{"compound": "Ag12CdMg10Pb", "space_group": "C2/m", "method": "DFT-PBEsol", "remark": "doubtful", "mixing energy relative to Mg5Ag6Pb and Mg5Ag6Cd in the Immm structure [meV per atom]": 0.721}
{"compound": "TiSiO4 (titanium orthosilicate)", "space_group": "Cmmm", "system": "(010) facet, 12.6 Å thick film", "method": "DFT-PBEsol", "E_surf [J/m²]": 1.06}
{"compound": "Hf3IrMn2", "space_group": "P4/mmm", "system": "cobalt atom occupying a manganese lattice site (CoMn), 1/8 substitution", "method": "DFT-r2SCAN", "electronic DOS in a window of about ±0.4 eV centered on the Fermi energy [states/eV per atom]": 0.625, "electron spin polarization in an energy window around E_F [%]": -29.39, "total spin magnetic moment of the cell [μB]": 0.526, "largest atomic spin magnetic moment [μB]": 1.111}
{"compound": "Rh3ScSi7", "space_group": "R-3c", "system": "lead atom occupying a silicon lattice site (PbSi) (9-fold site), 1/28 substitution", "method": "DFT-HSE06", "electronic DOS in a window of about ±0.4 eV centered on the Fermi energy [states/eV per atom]": 0.134}
{"compound": "Nb3Si2", "space_group": "P4/mbm", "system": "iridium atom occupying a niobium lattice site (IrNb) (6-fold site), Ir doping level: 8.33%", "method": "optB88-vdW", "remark": "doubtful: the average over energy may be far from the value at the Fermi level itself, and can even change the other way", "electronic DOS in a window of about ±0.4 eV centered on the Fermi energy [states/eV per atom]": 0.601}
{"compound": "CsKNa2Te2", "space_group": "P4mm", "system": "arsenic atom occupying a tellurium lattice site (AsTe) (site 2 of 2), 1/8 substitution", "method": "DFT-HSE06", "calculated max. energy gap near E_F [eV]": 1.627, "calculated energy separation between the highest filled and lowest empty states [eV]": 0.000, "total spin magnetic moment of the cell [μB]": 1, "largest atomic spin magnetic moment [μB]": 0.363}
{"compound": "BeCN2", "space_group": "I-42d", "method": "DFT-PBEsol", "volume per atom [Å3/atom]": 9.3}
{"compound": "CaS5Sn2", "space_group": "Pmmn", "system": "atomically thin sheet, 1L", "method": "HISS", "calculated direct gap E_g,dir [eV]": 2.893, "m_h* (harmonic average over directions) [mₑ]": 0.634}
{"compound": "Y2Cu2O5", "space_group": "C2/m", "system": "(010) surface, 7.8 Å film", "method": "DFT-PBEsol", "valence band maximum below the vacuum level [eV]": 4.47}
{"compound": "gamma-indium(II) selenide", "space_group": "R3m", "system": "titanium atom occupying a selenium lattice site (TiSe) (site 1 of 2), 1/14 substitution", "method": "HSE06+D3(BJ)", "calculated max. energy gap near E_F [eV]": 1.344, "calculated energy separation between the highest filled and lowest empty states [eV]": 1.344, "lab value": "undoped InSe (rhombohedral, R3m): band gap = 1.32 eV (indirect)"}
{"compound": "Al6As3PSb2", "space_group": "P3m1", "system": "neutral arsenic-site vacancy (VAs) (site 1 of 3), supercell size: 48 atoms, reference: pure elements", "method": "r2SCAN+rVV10", "remark": "doubtful: it includes the strain energy of another functional's geometry", "formation enthalpy [eV]": 4.10}
{"compound": "Ag5Al", "space_group": "P4/mmm", "system": "neutral aluminum on the silver site (AlAg) (site 3 of 3), supercell of 24 atoms", "method": "r2SCAN+D3(BJ)-ATM", "electronic DOS in a window of about ±0.4 eV centered on the Fermi energy [states/eV per atom]": 0.244}
{"compound": "Ge2Ru2Yb", "space_group": "I4/mmm", "method": "DFT (LDA)", "remark": "4f levels left out", "calculated energy gap [eV]": 0.00}
{"compound": "GeRhRuTa", "space_group": "I-4m2", "method": "DFT-PBEsol", "enthalpy of formation [eV/atom]": -0.47}
{"compound": "HfCuGe2", "space_group": "P4/nmm", "system": "(100) surface, 3.8 Å film", "method": "DFT-HSE06", "WF [eV]": 4.48}
{"compound": "VNi2Ge", "space_group": "P21/m", "method": "DFT-r2SCAN", "volume per atom [Å3/atom]": 12.0}